Crystal  Space group  System  Functional  Remark  Result
Fe2CuAl3  P4/mmm  -1.5% uniaxial strain along [110]  r²SCAN  -  volume 11.8 Å³ per atom
Ir3NiLa4  Pm  -  GGA-PBEsol  -  bulk modulus 46 GPa
OsLiCsO4  I-4  -  r2SCAN+D3(BJ)  doubtful  static permittivity 5.1
InSb3SeTe5  R3m  -  rev-vdW-DF2  doubtful: it includes the strain energy of another functional's geometry  energy of formation -0.18 eV per atom